{"compound": "orthorhombic BiCd2O2(AsO4)", "space_group": "Cmc21", "method": "r²SCAN", "heat of formation [eV atom⁻¹]": -1.40}